Computed values

Compound & Space group & Case & Method & Remark & Result \\
\hline
ordered Hf$_{0.5}$Zr$_{0.5}$O$_2$ & #7 & pair made of a Ga atom occupying a Hf lattice site and a Ga atom occupying a Hf lattice site (Ga$_{Hf}$–Ga$_{Hf}$), polar orthorhombic phase, Hf and Zr in alternate (001) planes, charge -1, spin 1/2, about C1 symmetry, nucleus: O with 1 Ga at 1.90 Å and 1 Zr at 2.19 Å, with the most spin & r²SCAN on HSE06 geometries & this charge is never the stable one; in a test radical the isotropic part was over 25% off the all-electron value & isotropic hyperfine interaction with the oxygen-17 nucleus -85.4 MHz; ¹⁷O dipolar hyperfine coupling T (A∥ = a$_{iso}$ + 2T) -103 MHz \\
alpha-Al2O3 & R-3c & interstitial Ni, charge +1, spin 1/2, about Ci symmetry, nucleus: O with 4 Al at 1.87 to 2.04 Å and 1 Ni at 2.13 Å, 2.13 Å from the atom with the most spin, mean of 2 alike & DFT-HSE06 & - & isotropic hyperfine interaction with the oxygen-17 nucleus 6.42 MHz; ¹⁷O dipolar hyperfine coupling T (A∥ = a$_{iso}$ + 2T) -0.73 MHz; oxygen-17 quadrupole coupling constant (QCC) 1.90 MHz; η$_Q$ 0.72; net unpaired spin inside the atomic Voronoi polyhedron -0.006 electrons; s-projected spin magnetization within the atom's PAW sphere -0.001 electrons \\
monoclinic HfO$_2$ & #14 & pair made of a Sn atom occupying a Hf lattice site and a Nb atom occupying a Hf lattice site (Sn$_{Hf}$–Nb$_{Hf}$), charge -2, spin 1/2, about C1 symmetry, nucleus: O with 1 Hf at 2.01 Å, 1 Nb at 2.02 Å and 1 Sn at 2.25 Å, 2.02 Å from the atom with the most spin & PBEsol on HSE06 geometries & - & isotropic hyperfine interaction with the oxygen-17 nucleus 5.57 MHz; ¹⁷O dipolar hyperfine coupling T (A∥ = a$_{iso}$ + 2T) -4.36 MHz; oxygen-17 quadrupole coupling constant (QCC) 1.66 MHz; net unpaired spin inside the atomic Voronoi polyhedron 0.042 electrons \\
low quartz (O$_2$Si) & - & Os atom occupying a Si lattice site (Os$_{Si}$), charge +2, spin 1, about C2 symmetry, nucleus: O with 2 Si at 1.58 to 1.63 Å, 4.1 Å from the atom with the most spin, mean of 2 alike & DFT-HSE06 & the ground state is unsure & isotropic hyperfine interaction with the oxygen-17 nucleus -0.84 MHz; ¹⁷O dipolar hyperfine coupling T (A∥ = a$_{iso}$ + 2T) -0.45 MHz; oxygen-17 quadrupole coupling constant (QCC) -5.23 MHz; η$_Q$ 0.15; net unpaired spin inside the atomic Voronoi polyhedron 0.003 electrons; PAW-sphere p spin population of the atom 0.003 electrons \\
monoclinic ZrO2 & P21/c & Sr on Zr's site next to a vacancy of O, charge -1, spin 1/2, on the O site with 3 Zr at a mean 2.09 Å, about C1 symmetry, nucleus: O with 3 Zr at 2.07 to 2.15 Å, 2.15 Å from the atom with the most spin & DFT-HSE06 & - & isotropic hyperfine interaction with the oxygen-17 nucleus -6.01 MHz; ¹⁷O dipolar hyperfine coupling T (A∥ = a$_{iso}$ + 2T) -2.38 MHz; net unpaired spin inside the atomic Voronoi polyhedron 0.036 electrons; s-projected spin magnetization within the atom's PAW sphere 0.001 electrons; PAW-sphere p spin population of the atom 0.009 electrons \\
β-Ga$_2$O$_3$ & - & pair made of an interstitial Li atom and a C atom occupying an O lattice site (Li$_{i}$–C$_{O}$), charge 0, spin 1/2, on the O site with 4 Ga at a mean 2.01 Å, about C1 symmetry, nucleus: O with 3 Ga at 1.84 to 1.96 Å, 3.03 Å from the atom with the most spin & r²SCAN on HSE06 geometries & this charge is never the stable one; in a test radical the isotropic part was over 25% off the all-electron value & isotropic hyperfine interaction with the oxygen-17 nucleus -21.2 MHz; ¹⁷O dipolar hyperfine coupling T (A∥ = a$_{iso}$ + 2T) -4.88 MHz \\